{"compound": "FeB-type ZrGe", "method": "r2SCAN", "crystal density [g cm⁻³]": 7.234, "average nearest-neighbor distance [Å]": 2.700, "lattice constant a [Å]": 7.102, "lattice parameter b [Å]": 3.919, "length of lattice vector c [Å]": 5.406, "Zr–neighbour distance averaged over the 7 closest atoms [Å]": 2.837}